## ScZrCSe in P-6m2
DFT-r2SCAN results
unscreened free-carrier plasma energy ħω_p: 3.22 eV
unscreened plasma energy (minimum over polarisation directions): 1.17 eV
lowest-energy plasmon: 19.31 eV
solar absorptance of an opaque sample: 59 %
light transmittance τ_v of a 10 nm layer: 35 %
spectral width of the hyperbolic regime: 0.26 eV

## Sc2RhAu in P4/mmm
DFT-r2SCAN results
unscreened free-carrier plasma energy ħω_p: 6.28 eV
unscreened plasma energy (minimum over polarisation directions): 5.41 eV
lowest-energy plasmon: 12.01 eV
plasmonic quality factor −ε_1/ε_2 at 633 nm: 0.37
solar absorptance of an opaque sample: 39 %
light transmittance τ_v of a 10 nm layer: 50 %

## Mg4Pt2Cu in R-3m
DFT-r2SCAN results
unscreened free-carrier plasma energy ħω_p: 5.63 eV
unscreened plasma energy (minimum over polarisation directions): 4.69 eV
lowest-energy plasmon: 7.22 eV
plasmonic quality factor −ε_1/ε_2 at 633 nm: 1.2
solar absorptance of an opaque sample: 28 %
light transmittance τ_v of a 10 nm layer: 30 %

## Hf3PdAl3 in Cmcm
DFT-r2SCAN results
unscreened free-carrier plasma energy ħω_p: 3.95 eV
unscreened plasma energy (minimum over polarisation directions): 2.40 eV
lowest-energy plasmon: 17.16 eV
plasmonic quality factor −ε_1/ε_2 at 633 nm: 0.05
solar absorptance of an opaque sample: 45 %
light transmittance τ_v of a 10 nm layer: 30 %

## Ca2RhZn6 in P-3m1
DFT-r2SCAN results
unscreened free-carrier plasma energy ħω_p: 4.71 eV
lowest-energy plasmon: 11.64 eV
plasmonic quality factor −ε_1/ε_2 at 633 nm: 0.71
solar absorptance of an opaque sample: 29 %
light transmittance τ_v of a 10 nm layer: 25 %
spectral width of the hyperbolic regime: 0.00 eV

## LaNiPO in P4/nmm
DFT-r2SCAN results
unscreened free-carrier plasma energy ħω_p: 4.00 eV
unscreened plasma energy (minimum over polarisation directions): 0.40 eV
lowest-energy plasmon: 1.30 eV
above-plasmon transparency window width: 0.00 eV
solar absorptance of an opaque sample: 60 %
light transmittance τ_v of a 10 nm layer: 57 %

## CaLa2Sb2 in P4/mbm
r²SCAN+rVV10 results
unscreened free-carrier plasma energy ħω_p: 1.52 eV
unscreened plasma energy (minimum over polarisation directions): 1.28 eV
lowest-energy plasmon: 13.12 eV
solar absorptance of an opaque sample: 60 %
light transmittance τ_v of a 10 nm layer: 38 %
spectral width of the hyperbolic regime: 0.00 eV

## Nb2C in P-3m1
DFT-r2SCAN results
unscreened free-carrier plasma energy ħω_p: 3.17 eV
unscreened plasma energy (minimum over polarisation directions): 3.09 eV
solar absorptance of an opaque sample: 45 %
light transmittance τ_v of a 10 nm layer: 20 %
⟨ε_2^inter⟩ (800–2500 nm): 38

## Hf2NbBi in P4/mmm
DFT-r2SCAN results
unscreened free-carrier plasma energy ħω_p: 4.28 eV
unscreened plasma energy (minimum over polarisation directions): 3.78 eV
lowest-energy plasmon: 12.89 eV
solar absorptance of an opaque sample: 46 %
light transmittance τ_v of a 10 nm layer: 23 %
spectral width of the hyperbolic regime: 0.00 eV

## TaRh3Zn2 in P4/mmm
DFT-r2SCAN results
unscreened free-carrier plasma energy ħω_p: 2.89 eV
unscreened plasma energy (minimum over polarisation directions): 2.76 eV
lowest-energy plasmon: 13.64 eV
solar absorptance of an opaque sample: 46 %
light transmittance τ_v of a 10 nm layer: 26 %
spectral width of the hyperbolic regime: 0.00 eV

## Ba2Zn2Al in C2/m
DFT-r2SCAN results
unscreened free-carrier plasma energy ħω_p: 2.56 eV
unscreened plasma energy (minimum over polarisation directions): 1.60 eV
lowest-energy plasmon: 9.40 eV
plasmonic quality factor −ε_1/ε_2 at 633 nm: 0.23
solar absorptance of an opaque sample: 45 %
light transmittance τ_v of a 10 nm layer: 36 %

## MgHfP2 in R-3m
DFT-r2SCAN results
unscreened free-carrier plasma energy ħω_p: 2.33 eV
unscreened plasma energy (minimum over polarisation directions): 2.05 eV
lowest-energy plasmon: 0.59 eV
above-plasmon transparency window width: 0.61 eV
solar absorptance of an opaque sample: 57 %
light transmittance τ_v of a 10 nm layer: 32 %

## BaSnAs in P4/nmm
r²SCAN+rVV10 results
unscreened free-carrier plasma energy ħω_p: 3.71 eV
unscreened plasma energy (minimum over polarisation directions): 2.03 eV
lowest-energy plasmon: 1.10 eV
above-plasmon transparency window width: 0.00 eV
solar absorptance of an opaque sample: 58 %
light transmittance τ_v of a 10 nm layer: 48 %

## BaSr3Cu in Pm-3m
DFT-r2SCAN results
unscreened free-carrier plasma energy ħω_p: 2.45 eV
lowest-energy plasmon: 6.87 eV
plasmonic quality factor −ε_1/ε_2 at 633 nm: 0.86
solar absorptance of an opaque sample: 38 %
light transmittance τ_v of a 10 nm layer: 55 %
⟨ε_2^inter⟩ (800–2500 nm): 28

## K2MgNpO6 in Fm-3m
DFT-r2SCAN results
unscreened free-carrier plasma energy ħω_p: 0.87 eV
lowest-energy plasmon: 1.04 eV
above-plasmon transparency window width: 0.00 eV
solar absorptance of an opaque sample: 80 %
light transmittance τ_v of a 10 nm layer: 73 %
⟨ε_2^inter⟩ (800–2500 nm): 4.5

## Heusler Ru2MnGa
DFT-r2SCAN results
unscreened free-carrier plasma energy ħω_p: 2.97 eV
lowest-energy plasmon: 7.60 eV
solar absorptance of an opaque sample: 40 %
light transmittance τ_v of a 10 nm layer: 14 %
⟨ε_2^inter⟩ (800–2500 nm): 46

## CaMg2Au4 in Immm
DFT-r2SCAN results
unscreened free-carrier plasma energy ħω_p: 5.45 eV
unscreened plasma energy (minimum over polarisation directions): 5.07 eV
lowest-energy plasmon: 8.71 eV
plasmonic quality factor −ε_1/ε_2 at 633 nm: 1.2
solar absorptance of an opaque sample: 28 %
light transmittance τ_v of a 10 nm layer: 33 %

## Y3Au3Zn8 in C2/m
DFT-r2SCAN results
unscreened free-carrier plasma energy ħω_p: 3.77 eV
unscreened plasma energy (minimum over polarisation directions): 2.83 eV
lowest-energy plasmon: 12.81 eV
plasmonic quality factor −ε_1/ε_2 at 633 nm: 0.56
solar absorptance of an opaque sample: 35 %
light transmittance τ_v of a 10 nm layer: 28 %

## Ba2CuZn7 in P-4m2
DFT-r2SCAN results
unscreened free-carrier plasma energy ħω_p: 4.48 eV
unscreened plasma energy (minimum over polarisation directions): 3.86 eV
lowest-energy plasmon: 10.05 eV
plasmonic quality factor −ε_1/ε_2 at 633 nm: 0.67
solar absorptance of an opaque sample: 32 %
light transmittance τ_v of a 10 nm layer: 28 %

## Y4NiRu2 in R-3m
DFT-r2SCAN results
unscreened free-carrier plasma energy ħω_p: 3.36 eV
unscreened plasma energy (minimum over polarisation directions): 2.97 eV
lowest-energy plasmon: 11.03 eV
plasmonic quality factor −ε_1/ε_2 at 633 nm: 0.20
solar absorptance of an opaque sample: 42 %
light transmittance τ_v of a 10 nm layer: 30 %

## Mg8RhCu2 in C2/m
DFT-r2SCAN results
unscreened free-carrier plasma energy ħω_p: 5.79 eV
unscreened plasma energy (minimum over polarisation directions): 4.99 eV
lowest-energy plasmon: 12.06 eV
plasmonic quality factor −ε_1/ε_2 at 633 nm: 0.63
solar absorptance of an opaque sample: 24 %
light transmittance τ_v of a 10 nm layer: 22 %

## Ba2AgAu3Zn4 in P-4m2
DFT-r2SCAN results
unscreened free-carrier plasma energy ħω_p: 4.36 eV
unscreened plasma energy (minimum over polarisation directions): 3.62 eV
lowest-energy plasmon: 7.95 eV
plasmonic quality factor −ε_1/ε_2 at 633 nm: 0.74
solar absorptance of an opaque sample: 33 %
light transmittance τ_v of a 10 nm layer: 29 %

## Sr2MgAu4Zn3 in P-4m2
DFT-r2SCAN results
unscreened free-carrier plasma energy ħω_p: 5.19 eV
unscreened plasma energy (minimum over polarisation directions): 4.43 eV
lowest-energy plasmon: 8.43 eV
plasmonic quality factor −ε_1/ε_2 at 633 nm: 0.96
solar absorptance of an opaque sample: 24 %
light transmittance τ_v of a 10 nm layer: 32 %

## Hf2Ti4TaNb2 in P-1
DFT-r2SCAN results
unscreened free-carrier plasma energy ħω_p: 2.33 eV
unscreened plasma energy (minimum over polarisation directions): 1.83 eV
lowest-energy plasmon: 18.69 eV
solar absorptance of an opaque sample: 39 %
light transmittance τ_v of a 10 nm layer: 15 %
spectral width of the hyperbolic regime: 0.00 eV

## YPtGa5 in P4/mmm
DFT-r2SCAN results
unscreened free-carrier plasma energy ħω_p: 6.07 eV
unscreened plasma energy (minimum over polarisation directions): 4.50 eV
lowest-energy plasmon: 14.19 eV
plasmonic quality factor −ε_1/ε_2 at 633 nm: 0.06
solar absorptance of an opaque sample: 36 %
light transmittance τ_v of a 10 nm layer: 18 %

## HoAl3 in R-3m
DFT-r2SCAN results
unscreened free-carrier plasma energy ħω_p: 4.30 eV
lowest-energy plasmon: 15.13 eV
solar absorptance of an opaque sample: 38 %
light transmittance τ_v of a 10 nm layer: 14 %
spectral width of the hyperbolic regime: 0.00 eV
⟨ε_2^inter⟩ (800–2500 nm): 36

## Ca3Mg2Ga in Cmmm
DFT-r2SCAN results
unscreened free-carrier plasma energy ħω_p: 3.67 eV
unscreened plasma energy (minimum over polarisation directions): 3.53 eV
lowest-energy plasmon: 10.44 eV
plasmonic quality factor −ε_1/ε_2 at 633 nm: 0.57
solar absorptance of an opaque sample: 33 %
light transmittance τ_v of a 10 nm layer: 36 %

## Hf4AgAuN2 in Amm2
DFT-r2SCAN results
unscreened free-carrier plasma energy ħω_p: 3.26 eV
unscreened plasma energy (minimum over polarisation directions): 2.56 eV
lowest-energy plasmon: 15.23 eV
plasmonic quality factor −ε_1/ε_2 at 633 nm: 0.01
solar absorptance of an opaque sample: 45 %
light transmittance τ_v of a 10 nm layer: 23 %

## Ba2Ir3PtSn4 in P-4m2
DFT-r2SCAN results
unscreened free-carrier plasma energy ħω_p: 3.69 eV
unscreened plasma energy (minimum over polarisation directions): 1.77 eV
lowest-energy plasmon: 11.84 eV
plasmonic quality factor −ε_1/ε_2 at 633 nm: 0.26
solar absorptance of an opaque sample: 40 %
light transmittance τ_v of a 10 nm layer: 35 %

## Ca2Au3Ga5 in Ibam
DFT-r2SCAN results
unscreened free-carrier plasma energy ħω_p: 4.62 eV
unscreened plasma energy (minimum over polarisation directions): 4.43 eV
lowest-energy plasmon: 12.83 eV
plasmonic quality factor −ε_1/ε_2 at 633 nm: 0.53
solar absorptance of an opaque sample: 31 %
light transmittance τ_v of a 10 nm layer: 29 %

## ZrNiCuIn in F-43m
DFT-r2SCAN results
unscreened free-carrier plasma energy ħω_p: 3.47 eV
lowest-energy plasmon: 14.22 eV
interband threshold energy E_ib: 0.43 eV
solar absorptance of an opaque sample: 49 %
light transmittance τ_v of a 10 nm layer: 34 %
⟨ε_2^inter⟩ (800–2500 nm): 31

## ScHfCoCu in F-43m
DFT-r2SCAN results
unscreened free-carrier plasma energy ħω_p: 4.66 eV
lowest-energy plasmon: 14.44 eV
plasmonic quality factor −ε_1/ε_2 at 633 nm: 0.05
solar absorptance of an opaque sample: 45 %
light transmittance τ_v of a 10 nm layer: 33 %
⟨ε_2^inter⟩ (800–2500 nm): 25